Computed values

orthorhombic GaAl₆N₇ [Imm2, no. 44], Si incorporated on the Al sublattice (site 3 of 3), 16.7% Si / r²SCAN / lattice constant a 3.092 Å / lattice constant b 21.55 Å / lattice constant c 4.368 Å / mean distance from the doped site to its 4 nearest neighbours 1.796 Å / change in volume per atom -1.498 %
monoclinic NbTi₂Te₆ [C2/m, no. 12] / r2SCAN+D3(BJ) / lattice constant a 17.49 Å / lattice constant b 3.727 Å / lattice constant c 8.146 Å / density 6.358 g/cm³ / mean distance to the nearest neighbour 2.765 Å / β of the conventional cell 110.2 °
triclinic In₇AlSb₈ [P1, no. 1] / r²SCAN / lattice constant a 4.611 Å / lattice constant b 10.27 Å / lattice constant c 12.17 Å
tetragonal Mg₂CdZnTe₄ [I4̄2m, no. 121], Cu incorporated on the Cd sublattice, 1 in 4 / r²SCAN / lattice constant a 6.370 Å / lattice constant c 25.37 Å / mean distance from the doped site to its 4 nearest neighbours 2.633 Å / change in volume per atom -1.916 %